HSE06 run on Mg5CdPt4Au2 [I4/mmm] finished: calculated VBM–CBM gap = 0.0 eV